Q: What does PBE give for Pd2Ge (P63/mmc) (on the lattice of Ni2Ge)?
A: The calculated band gap is 0.00 eV.

Q: What does r2SCAN give for KNaH4N2 (Pm)?
A: The electron band mass is 0.43 m0.

Q: What does PBEsol give for Y5Sb3 (P63/mcm) (+1% uniaxial strain along [1-100])?
A: The average lateral strain is -0.269 %.

Q: What does PBE+D3(BJ) give for zinc arsenide (Ia-3) (+2% biaxial strain in the (001) plane)?
A: The calculated band gap is 0.00 eV.
As measured, unstrained Zn3As2 (tetragonal) has a band gap of 0.93 eV (300 K).

Task: estimate the PET-MAD-S 1.6 (machine-learned potential) result for Ga2BSb3 (P3m1).
Answer: isotropic shear modulus μ (Hill approximation) 38.05 GPa, VRH-averaged elastic modulus E 94.38 GPa, C11 111.1 GPa, C12 33.44 GPa, C13 30.28 GPa and C33 136.1 GPa

Task: estimate the PBE result for HfZrO4 (P-4m2) (-2.25% biaxial strain in the (001) plane, other dimensions held).
Answer: strain energy per atom 22.44 meV/atom and average of the two in-plane principal stresses (tension taken as positive) -14.22 GPa

Q: What does r2SCAN give for ordered ZrS0.5Te1.5 (P-3m1) (on the lattice of Mo2STe3) (remark: doubtful)?
A: The electronic density of states near the Fermi level (within about 0.4 eV) is 0.841 states/eV per atom.

Task: estimate the PBEsol result for Co3Cu (P-6m2).
Answer: enthalpy of formation 0.07 eV/atom

Task: estimate the PET-OMat-S (machine-learned potential) result for ZrTa2W2Cr (C2/m).
Answer: mean atomic volume 17.5 Å³/atom

Task: estimate the PBEsol result for ordered Sc0.5Al0.5N (R-3m).
Answer: mean atomic volume 9.7 Å³/atom

Task: estimate the PBE result for ordered Zr0.4Ti0.6N (C2/m) (+1.5% biaxial strain in the (001) plane, other dimensions held).
Answer: calculated band gap 0.00 eV

Q: What does PBE give for Rb2PdCl6 (Fm-3m) (on the lattice of Cs2PdCl6)?
A: The nearest-neighbor distance averaged over all atoms is 2.659 angstrom and the mean bond length between the Rb site and its 12 nearest neighbours is 3.740 angstrom.

Task: estimate the PBEsol result for HfTiN (Cmmm) (+3% biaxial strain in the (001) plane, other dimensions held).
Answer: nearest-neighbor distance averaged over all atoms 2.156 angstrom, distance from hafnium to the closest atom in its first coordination shell 2.231 angstrom and distance from Hf to its farthest first-shell neighbor 2.262 angstrom

Task: estimate the PBEsol result for Pb2TiSnO6 (P4/mmm).
Answer: enthalpy of formation -1.88 eV/atom

Task: estimate the LDA result for In3AlAs2Bi2 (Cm) (remark: doubtful: it includes the strain energy of another functional's geometry).
Answer: enthalpy of formation -0.06 eV/atom

Task: estimate the PBEsol result for HgBe3S2Se2 (Pmm2) (+2% biaxial strain in the (010) plane).
Answer: electron band mass 0.24 m0

Task: estimate the HSE06@PBE result for zhangpeishanite (BaFCl) (at 0.5 GPa).
Answer: calculated band gap 6.85 eV

Task: estimate the WC result for ordered Mg0.75Cd0.25O (Pm-3m) (+2% biaxial strain in the (110) plane).
Answer: mean atomic volume 11.1 Å³/atom

Task: estimate the LDA result for TiTaSi4 (P21/m) (-0.5% biaxial strain in the (001) plane).
Answer: distance from Ta to its farthest first-shell neighbor 2.811 angstrom and out-of-plane strain ε⊥ for the (001) orientation 0.381 %

Task: estimate the MACE-MPA-0 (machine-learned potential) result for HfSnGe2O8 (I-4).
Answer: enthalpy of formation -2.23 eV/atom

Task: estimate the WC result for Fe2PtPd (Cmcm) (remark: doubtful: it includes the strain energy of another functional's geometry).
Answer: ΔE relative to the Pmmm configuration 0.287 meV/atom

Task: estimate the BLYP result for rock-salt SnAs (Fm-3m).
Answer: electronic density of states near the Fermi level (within about 0.2 eV) 0.389 states/eV per atom and average Fermi velocity 12.76 10⁵ m/s

Task: estimate the CHGNet 0.3.0 (machine-learned potential) result for TaH2 (Fm-3m).
Answer: mean atomic volume 7.8 Å³/atom

Q: What does PBE give for Al2CS (R-3m)?
A: The length of lattice vector a is 3.206 angstrom, the c is 16.48 angstrom, the volumetric mass density is 3.330 g/cc, the nearest-neighbor distance averaged over all atoms is 2.220 angstrom, the distance from aluminum to the closest atom in its first coordination shell is 2.120 angstrom and the distance from Al to its farthest first-shell neighbor is 2.120 angstrom.